Calculations on alpha-quartz SiO2 in P3121 with DFT (LDA) yield a computed bandgap of 5.8 eV. In experiments on SiO2 (P3121), the band gap is 9.0 eV (quartz, approximate).